Computed values

(11-20)-oriented ordered Ta0.5Nb0.5C surface (space group P-6m2), 7.3 Å film
functional: DFT (PBE)
remark: doubtful: it includes the strain energy of another functional's geometry
surface energy per unit area: 2.3 J/m2